Simulation summary

Compound  System  Method  Remark  Result
cubic SiC (3C, F-43m) with 3.7% of the silicon atoms replaced by bismuth (1.8×10²¹ cm⁻³)  periodic array of neutral dopants, at the undoped r2SCAN lattice, no spin-orbit coupling  r²SCAN  not checked against measurements  Fermi level above the conduction band edge (undoped host with as many electrons in jellium) 0.712 eV
cubic SiC (3C, F-43m) with 3.12% of the carbon atoms replaced by phosphorus (1.5×10²¹ cm⁻³)  periodic array of neutral dopants, at the undoped r2SCAN lattice, no spin-orbit coupling  HSE06 on r2SCAN geometries  not checked against measurements  Fermi level above the conduction band edge 0.625 eV
heavily tungsten-doped β-Ga2O3 (C2/m) with dopants occupying 4.17% of the gallium sites (1.6×10²¹ atoms/cm³)  periodic array of neutral dopants, site beside 6 O, at the undoped r2SCAN lattice, site symmetry m, no spin-orbit coupling  r²SCAN  not checked against measurements; dopant states pin the Fermi level, so the carrier count is an estimate  Fermi level above the conduction band edge (undoped host with as many electrons in rigid bands) 0.419 eV; density of states at the Fermi level (undoped host with as many electrons in rigid bands) 7.6e+20 per eV per cm³
Si3Ge (P-4m2 phase) in which phosphorus substitutes for 6.25% of the germanium (7.5×10²⁰ P atoms per cubic centimeter)  ordered alloy, periodic array of neutral dopants, at the undoped r2SCAN lattice, no spin-orbit coupling  r²SCAN  not checked against measurements; the sampled k-points may miss some valleys  Fermi level above the conduction band edge (undoped host with as many electrons in jellium) 0.397 eV
hexagonal GaN (P63mc) with Si substituting for 2.78% of the Ga atoms (1.2×10²¹ cm⁻³)  periodic array of neutral dopants, at the undoped r2SCAN lattice, no spin-orbit coupling  LAK on r2SCAN geometries  not checked against measurements  Fermi level above the conduction band edge (undoped host with as many electrons in rigid bands) 1.299 eV; density of states at the Fermi level (undoped host with as many electrons in rigid bands) 2e+21 per eV per cm³
crystalline germanium (Fd-3m) with 3.4×10²⁰ cm⁻³ of antimony impurities occupying 0.781% of the lattice sites  periodic array of neutral dopants, at the undoped r2SCAN lattice, no spin-orbit coupling, conduction band edge taken at L  LAK on r2SCAN geometries  not checked against measurements; the sampled k-points may miss some valleys  Fermi level above the conduction band edge (undoped host with as many electrons in jellium) 0.271 eV
GaN (P63mc) with O on 1.39% of the N sites (6.1×10²⁰ cm⁻³)  periodic array of neutral dopants, at the undoped r2SCAN lattice, no spin-orbit coupling  LAK on r2SCAN geometries  not checked against measurements  Fermi level above the conduction band edge 0.905 eV
crystalline germanium (Fd-3m) with 3.4×10²⁰ cm⁻³ of arsenic impurities occupying 0.781% of the lattice sites  periodic array of neutral dopants, at the undoped r2SCAN lattice, no spin-orbit coupling, conduction band edge taken at L  r²SCAN  not checked against measurements; the sampled k-points may miss some valleys  Fermi level above the conduction band edge (undoped host with as many electrons in jellium) 0.291 eV